| compound | space group | functional | energy of formation [eV/atom] |
|---|---|---|---|
| Al2InSi3C3N3 | P31m, trigonal | HSE06 hybrid DFT | -0.6 |